Calculations on neutral Mo on the Se site (site 4 of 4) in Mo2TiWSe8 (Imm2) (relative to the pure elements, supercell of 24 atoms) with rVV10 yield a ΔEf of 3.43 eV.
With DFT-HSE06, we obtain for a neutral S vacancy in WTaSSe3 (P-3m1) (relative to the pure elements, supercell of 36 atoms) (remark: doubtful: it includes the strain energy of another functional's geometry) a ΔEf of 3.84 eV.
Calculations on a neutral Se vacancy (site 1 of 3) in TiHfSe3Te (Pm) (relative to the pure elements, supercell of 24 atoms) with rVV10 yield a ΔEf of 2.69 eV.
Calculations on neutral Pd on the Co site in Ni3PdCo3 (R3) (relative to the pure elements, supercell of 28 atoms) with DFT-r2SCAN yield a ΔEf of 0.10 eV.
With DFT (LDA), we obtain for a neutral Mg vacancy (14-fold site) in SnAg5Mg6 (C2/m) (relative to the pure elements, supercell of 24 atoms) (remark: doubtful: it includes the strain energy of another functional's geometry) a ΔEf of 1.48 eV.
Calculations on neutral Rh on the Zn site in ZnRh3Sr2 (R-3m) (relative to the pure elements, supercell of 24 atoms) with DFT-PBEsol yield a ΔEf of 0.28 eV.
Calculations on a neutral Ca vacancy in Ag16Ca6N (Im-3m) (relative to the pure elements, supercell of 46 atoms) with PET-OMat-S (machine-learned potential) yield a ΔEf of 1.81 eV.
Calculations on neutral Sn on the Si site (site 5 of 5) in SnSi11 (C222) (in the tin-rich limit, using a cell of 24 atoms) with r²SCAN+rVV10 (remark: doubtful: it includes the strain energy of another functional's geometry) yield a ΔEf of 0.75 eV.
Calculations on neutral W on the Ru site in Ir3Ru3W2 (P-6m2) (relative to the pure elements, supercell of 24 atoms) with DFT-PBEsol yield a ΔEf of 0.75 eV.
With r²SCAN+D3(BJ), we obtain for neutral P on the As site (site 2 of 5) in Al4In4P3As5 (Cm) (relative to the pure elements, supercell of 32 atoms) (remark: doubtful: it includes the strain energy of another functional's geometry) a ΔEf of -0.07 eV.
Calculations on a neutral Cu vacancy in Cu2ScSi (Cmcm) (relative to the pure elements, supercell of 32 atoms) with DFT-r2SCAN yield a ΔEf of 1.31 eV.
Calculations on neutral interstitial Ca in CaC6 (P6_3/mmc) (in the calcium-rich limit, using a cell of 42 atoms) with PET-OMAD-S (machine-learned potential) (remark: doubtful: the cell, or its vacuum, may be too small for this result) yield a ΔEf of 0.38 eV.
Calculations on neutral Fe on the Ti site in Al3FeTi3Si2 (P31m) (relative to the pure elements, supercell of 27 atoms) with BEEF-vdW (remark: doubtful: it includes the strain energy of another functional's geometry) yield a ΔEf of 1.51 eV.
Calculations on a neutral Pd vacancy in AgPdLa2Ge2 (P-6m2) (relative to the pure elements, supercell of 24 atoms) with DFT-r2SCAN yield a ΔEf of 1.73 eV.
With SevenNet-0 (machine-learned potential), we obtain for a neutral Mn vacancy in MnMgSi (P4/nmm) (relative to the pure elements, supercell of 24 atoms) a ΔEf of 0.72 eV.
Calculations on a neutral P vacancy (site 1 of 5) in Al2Ga5P5As2 (Cm) (relative to the pure elements, supercell of 28 atoms) with DFT (LDA) (remark: doubtful: it includes the strain energy of another functional's geometry) yield a ΔEf of 3.47 eV.